Computed values

Within PBEsol on HSE06 geometries, Nb incorporated on the Hf sublattice next to In incorporated on the Hf sublattice in monoclinic hafnium(IV) oxide (charge -1, spin 1/2, about C1 symmetry, nucleus: Hf with 7 O at 2.03 to 2.25 Å, 3.42 Å from the atom with the most spin) is found to have a Voronoi atomic spin population ρ of 0.011 electrons.